monoclinic ZrO₂, point defect Ta_Zr, charge 0, spin 1/2, about C1 symmetry, nucleus: Zr with 7 O at 2.05 to 2.28 Å, 3.44 Å from the atom with the most spin | DD-PBE0 on HSE06 geometries (remark: hardly checked against measurements for such a metal; the isotropic part lacks core polarization) | Zr-91 spin-dipolar hyperfine constant A_dip (A∥ = A_iso + 2A_dip) 0.67 MHz